Simulation summary

| Formula | Space group | Case | Theory | Remark | Result |
|---|---|---|---|---|---|
| O vacancy with added H near the amorphous SiO2/amorphous InGaZnO4 interface (model 2) | - | distance from interface 2 into the amorphous SiO2: 1.8 Å | HSE06 hybrid DFT | one site in one model; the passivant doesn't stay bonded at the defect; its depth differs with its charge | M_tot (spin) for charge state +3 0.00 μB; d_min of the H atom (bond to O, q = +3) 0.978 angstrom; IAO-based partial atomic charge on H at total charge +3 0.40 e |
| gaseous GeH2Et | - | name: ethyldihydridogermanium | binary-encounter-Bethe (BEB) theory on Hartree-Fock orbitals with an ωB97M-V threshold | not checked against measurements | peak electron-impact total ionization cross section (TICS) 10.0 Å²; electron energy E_max at peak ionization cross section 65 eV |
| O3 adsorbed on bare Pd(111) | - | coverage 0.95 per nm², intact | r2SCAN+rVV10 | at best metastable, as a reacted form is lower in r2SCAN+rVV10 | shortest O-Pd bond length between adsorbate and surface 2.00 angstrom; maximum change in O–O bond length upon adsorption 0.139 angstrom |
| a-InGaZnO4 model prepared by cooling at 270 K/ps | - | O atom (neighbours Zn at 1.96 Å (which has 4 O), Zn at 1.98 Å (4 O), In at 2.05 Å (4 O); 2.93 Å from the defect) at an O vacancy (charge +2; the missing O was bonded to 1 In and 2 Zn; nearest metals Zn at 1.9 Å, Zn at 2.3 Å, In at 2.4 Å, Zn at 3.3 Å and In at 3.3 Å), 1 eV smearing, energy calibration from the experimental ZnO peak position | LAK with a full core hole on r2SCAN geometries | such values missed their lab check; a learned potential made the glass | E_onset (O K-edge, σ = 0.25 Mb) 530.06 eV; E_centroid (O K-edge XAS, 528–548 eV) 538.55 eV; photon energy of the 1st of 5 absorption maxima at the oxygen K edge 530.5 eV; O K-edge XAS peak position (peak 2 of 5) 533.2 eV; O K-edge XANES peak position (peak 3 of 5) 536.8 eV; photon energy of the 4th of 5 absorption maxima at the oxygen K edge 542.4 eV |
| a-In–Ga–Zn–O with cation ratio In:Ga:Zn = 5:1:3 | - | O atom (neighbours Ga at 1.84 Å (which has 3 O), Zn at 2.03 Å (4 O), Zn at 2.11 Å (4 O), In at 2.32 Å (5 O); 2.86 Å from the defect) at an O vacancy (charge +1; the missing O was bonded to 2 In, 1 Ga and 1 Zn; nearest metals Ga at 2.1 Å, In at 2.2 Å, In at 2.5 Å, Zn at 2.5 Å and In at 3.5 Å) | r2SCAN meta-GGA | a learned potential made the glass; the structure isn't a minimum in HSE06; it may ionize in a larger cell; this form is never the stable one in HSE06 | atomic s spin population ρs in the PAW sphere 0.007 electrons; p-electron spin moment of the atom within its PAW sphere 0.050 electrons |
| reaction Mo((CH3)3CNH)((CH3)3CN)(NH2)* → Mo((CH3)3CN)2(NH2)* + H* on Mo/N-terminated β-Mo2N(001) | - | - | rev-vdW-DF2 | this method puts whole depositions too far uphill; the program warned about an electronic state | ΔE_rxn (species adsorbed separately) -0.29 eV |
| amorphous InZnO_x (In/Zn = 1/1) | - | Zn atom (neighbours O at 1.88, 1.92 and 1.95 Å; H at 1.67 Å; nearest metal Zn at 2.96 Å; 1.67 Å from the defect) at interstitial H (charge -1; as H on metal; nearest metals Zn at 1.7 Å, In at 1.8 Å, In at 3.1 Å, Zn at 3.1 Å and In at 3.3 Å) | HSE06 ΔSCF on r2SCAN geometries | not checked against measurements; a learned potential made the glass; usually not the lowest form at this charge; includes a lasting rearrangement of the glass; without the cell's charged background, about 0.2 eV higher per unit of positive charge | Zn 2p XPS binding energy shift vs. the mean over Zn atoms in the defect-free film -0.24 eV |
| wurtzite Al0.67Sc0.33N with Ca on 8.33% of the cation sites and O on 8.33% of the anion sites | - | stress-free, one quasi-random Al28Sc16Ca4N44O4 cell | r2SCAN+rVV10 | - | cell volume divided by the number of cation sites 23.91 Å3; c/a axial ratio 1.517; mean u parameter 0.3989 |
| reaction Ni(Cp)* → Ni* + (Cp)* on Al/Ni-terminated NiAl(110) precovered with 12.8 Al per nm² | - | lateral cell area: 0.94 nm² | rev-vdW-DF2 | the barrier may be too high, as the path starts above the reactants' lowest state; the saddle is mainly another motion than the bond's breaking | Ni-C separation at the saddle point for the dissociating bond 2.14 angstrom; magnitude of the imaginary frequency at the transition state in the rigid-slab approximation 80 cm⁻¹; transition-state net Bader charge of the adsorbate -1.37 e; ΔE_ZPE‡ for the forward reaction -0.06 eV |
| monoclinic HZO | Pc | P_i defect, ordered alloy, lowest-energy configuration along the migration path | HSE06 hybrid DFT | a rival form or path lies close; not checked against measurements | V_rel (q = -1, EF = VBM) 17.1 Å3; relaxation volume in charge state -1 with the Fermi level at the conduction band minimum 15.4 Å3 |
| alpha-quartz silica | - | (As_Si–C_O) defect complex, q = -1 | r2SCAN meta-GGA | - | QTAIM charge of a single O atom 3.4 Å away from the defect centre -1.63 e; QTAIM charge of a single O atom 3.5 Å away from the defect centre -1.62 e; QTAIM charge of a single Si atom 3.6 Å away from the defect centre 3.21 e; QTAIM charge of a single O atom 3.6 Å away from the defect centre -1.61 e; ⟨q_Bader⟩ over 2 O atoms at 3.7 Å from the defect centre -1.62 e; QTAIM charge of a single O atom 3.9 Å away from the defect centre -1.62 e |
| hexagonal Mg2Ni | - | geometry optimized at the r²SCAN level | HSE06 + Boltzmann transport with a constant relaxation time | the same calculation in r2SCAN missed its lab check on Hall coefficients for a constant mean free path; the mean Hall coefficient's sign depends on the scattering that is assumed | low-field Hall coefficient R0 for H ∥ a at T = 295 K 1.31 ×10⁻¹⁰ m³/C; weak-field ordinary Hall constant at 295 K for a c-axis field (positive if hole-like) 0.346 ×10⁻¹⁰ m³/C; direction-averaged initial slope dρ_H/dB of the ordinary Hall resistivity at 295 K (negative if electron-like) 0.986 ×10⁻¹⁰ m³/C |